formula & space group & system & method & ¹³C hyperfine A-tensor eigenvalue closest to zero [MHz] & intermediate-magnitude principal value of the ¹³C hyperfine tensor [MHz] & largest-magnitude principal value of the ¹³C hyperfine tensor [MHz] & core-polarization contribution to the ¹³C isotropic hyperfine coupling constant [MHz] \\
\hline
C & Fd-3m & Au on C's site, charge +2, spin 1/2, about C3v symmetry, nucleus: C with 4 C at 1.53 to 1.57 Å, 2.56 Å from the atom with the most spin, mean of 6 alike & DFT-HSE06 & 3.69 & 4.17 & 7.69 & -1.13 \\